Computed values

Be1 S2 Zn1 in #8
functional: r2SCAN meta-GGA
lattice constant a: 11.98 Å
cell length b: 3.611 Å
lattice parameter c: 6.316 Å
mass per unit volume: 3.413 g/cc
mean nearest-neighbour (NN) spacing: 2.165 Å
lattice angle β of the conventional cell: 99.55 °

MgPb3Sn2Se6 in C2/m, at 4 GPa
functional: HSE06 hybrid DFT
lattice constant a: 18.16 Å
cell length b: 4.155 Å
lattice parameter c: 8.361 Å
mass per unit volume: 7.362 g/cc
mean nearest-neighbour (NN) spacing: 2.856 Å
mean Se-site bond distance (CN = 6): 2.947 Å